A neutral interstitial H atom (H_{i}) in tetragonal ordered PbSe0.75Te0.25 (I4/mmm, no. 139) (40-atom cell, chemical potentials of the pure elements) was studied in AM05 (remark: doubtful: it includes the strain energy of another functional's geometry), where its formation energy equals 0.72 eV.

A neutral Ba-on-Ga antisite (11-fold site) in BaNi4Ga6 (P-6m2) (33-atom cell, from the pure elements) was studied in r²SCAN, where its formation energy equals 2.80 eV.

The neutral K vacancy (V_{K}) in orthorhombic ordered Cs0.75K0.25Cl (Cmmm, no. 65) (32-atom cell, chemical potentials of the pure elements) was studied in HSE06 (remark: doubtful: it includes the strain energy of another functional's geometry), where its formation energy equals 5.91 eV.

A neutral Si vacancy (14-fold site) in TiTaNi2Si2 (Amm2) (24-atom cell, from the pure elements) was studied in GGA-PBEsol, where its formation energy equals 2.24 eV.

Within PET-MAD-S 1.6 (machine-learned potential), a neutral Mo-on-W antisite in TaW2MoSe8 (P-6m2) (36-atom cell, from the pure elements) (remark: doubtful: it includes the strain energy of another functional's geometry) is found to have a formation energy of -0.39 eV.

The neutral Si vacancy (V_{Si}) (site 3 of 3) in monoclinic Si3CSn2 (Cm, no. 8) (36-atom cell, chemical potentials of the pure elements) was studied in GGA-PBEsol, where its formation energy equals 2.57 eV.

Within MS-PBEl, the neutral Mn vacancy (Vac_{Mn}) in cubic intermetallic V6MnIn (Pm-3, no. 200) (32-atom cell, chemical potentials of the pure elements) (remark: doubtful: it includes the strain energy of another functional's geometry) is found to have a formation energy of 3.33 eV.

A neutral interstitial H atom (H_{i}) in orthorhombic InGa3P3As (Amm2, no. 38) (32-atom cell, chemical potentials of the pure elements) was studied in MACE-MPA-0 (machine-learned potential), where its formation energy equals 1.04 eV.